Simulation summary

At the r2SCAN+rVV10 level, the (10-1) surface plane of copper mercury cadmium telluride (CuHg3Cd8Te12) (space group #1) shows a γ_surf of 0.35 J m⁻².
At the r2SCAN level, the Ba7CaMn4Fe4O24 (10-14) surface (space group #160) (remark: perhaps lowered by a distortion) shows a γ_surf of 0.75 J m⁻².
At the r2SCAN+rVV10 level, the (311) surface plane of hafnium zinc oxide (Hf3Zn3O) (space group #227) shows a γ_surf of 1.97 J m⁻².
According to r2SCAN+rVV10, the (100) surface of Pb2CdTeO6 (space group P21/c) has a γ_surf of 0.90 J m⁻².
At the r2SCAN level, the (110) surface plane of Cs-Hg-Bi compound CsHg2Bi (space group #62) shows a γ_surf of 0.13 J m⁻².
According to r2SCAN, the La2HgO2S2 (601) surface (space group #12) has a γ_surf of 0.67 J m⁻².
According to r2SCAN, the orthorhombic perovskite SRO (111) surface has a γ_surf of 1.42 J m⁻².
According to r2SCAN+rVV10, the Bi3SbS6 (100) surface (space group #11) has a γ_surf of 0.28 J m⁻².
According to r2SCAN+rVV10, the (001) surface of Y2Mg2Os (space group I4/mmm) has a γ_surf of 0.89 J m⁻².
At the r2SCAN level, the Cu8In7SbSe8S8 (021) surface (space group #5) shows a γ_surf of 0.36 J m⁻².
According to r2SCAN, the Zr3GeO8 (001) surface (space group #121) has a γ_surf of 1.34 J m⁻².
According to r2SCAN, the (01-12) surface of InMo6S8 (space group R-3) has a γ_surf of 0.51 J m⁻².
According to PBEsol, the full-Heusler Ni2ZrGa (110) surface (no spin) has a γ_surf of 1.76 J m⁻².
At the r2SCAN level, the (011) surface plane of iron cobalt germanide (Fe5Co6Ge) (space group #71) shows a γ_surf of 2.51 J m⁻².
According to r2SCAN, the hexagonal zirconium monophosphide (10-12) surface (space group #194) has a γ_surf of 1.69 J m⁻².
At the r2SCAN+rVV10 level, the (100) surface plane of Ti-Zn-Ga compound TiZnGa2 (space group #123) shows a γ_surf of 1.69 J m⁻².
At the r2SCAN level, the (10-1) surface plane of lithium silver tantalum oxide (Li15AgTa16O48) (space group #2) (remark: perhaps lowered by a distortion) shows a γ_surf of 0.89 J m⁻².
According to r2SCAN, the (001) surface plane of strontium peroxide (SrO2) (space group #139) has a γ_surf of 0.32 J m⁻².
At the r2SCAN level, the (20-1) surface of Li4C3 (space group C2/m) shows a γ_surf of 0.72 J m⁻².
At the r2SCAN level, the Na7Sr8Mn8TlH48 (1-10) surface (space group #44) shows a γ_surf of 0.37 J m⁻².
According to r2SCAN, the double perovskite Ba2YMoO6 (210) surface has a γ_surf of 1.17 J m⁻².
According to r2SCAN+rVV10, the (110) surface of Cu2GaAlSe4 (space group I-4) has a γ_surf of 0.59 J m⁻².
According to r2SCAN, the (103) surface plane of lithium gadolinium palladium antimonide (LiGd4Pd2Sb) (space group #140) has a γ_surf of 1.02 J m⁻².
According to r2SCAN, the (111) surface plane of cerium platinum silicide (CePt2Si2) (space group #129) has a γ_surf of 1.42 J m⁻².
According to r2SCAN, the (112) surface plane of Pa-Zr-Co compound PaZrCo (space group #127) (no spin) has a γ_surf of 1.74 J m⁻².
According to r2SCAN, the BePt7(SO4)8 (010) surface (space group #2) has a γ_surf of 0.58 J m⁻².
At the r2SCAN level, the (001) surface plane of yttrium iridium oxide (Y3IrO) (space group #63) shows a γ_surf of 1.02 J m⁻².
According to r2SCAN+rVV10, the (211) surface plane of beryllium zinc tin arsenide (BeZnSn2As4) (space group #82) has a γ_surf of 0.89 J m⁻².
According to r2SCAN+rVV10, the (010) surface plane of cesium sodium gallium phosphide (Cs2NaGaP2) (space group #72) has a γ_surf of 0.18 J m⁻².
At the r2SCAN level, the (113) surface of WMo2NiB3 (space group Cmcm) (no spin) shows a γ_surf of 3.06 J m⁻².
At the r2SCAN+rVV10 level, the (102) surface plane of silver manganese bromide (AgMnBr4) (space group #14) shows a γ_surf of 0.28 J m⁻².
At the r2SCAN+rVV10 level, the C4P2F12 (12-2) surface (space group #2) shows a γ_surf of 0.11 J m⁻².